DFT results

- ordered PbHf₀.₅Ti₀.₅O₃ (No. 44): r2SCAN lowest optical phonon at the zone centre (negative if imaginary) 39.27 cm⁻¹, mean electronic relative permittivity 5.983, long-wavelength refractive index (mean over directions) 2.446